We ran the Bethe-Salpeter equation (on r2SCAN's bands) on calcite-type GaBO3 (space group R-3c) (gap: G0W0) and found that its binding energy of the lowest singlet exciton by the Bethe-Salpeter equation is 0.521 eV, its height of the first bright exciton above the lowest singlet is 0.000 meV, its separation of the lowest singlet from the first that isn't dark is 0.000 meV, its total oscillator strength of the first bright exciton is 1.24 per nm³, its best-polarised oscillator strength of the first bright exciton is 1.9 per nm³ and its height of the lowest singlet exciton above the lowest triplet is 84.2 meV. When intermetallic Ti4Pt3 (space group P4/mmm) is calculated with DFT (PBEsol), the computed band gap is 0.00 eV.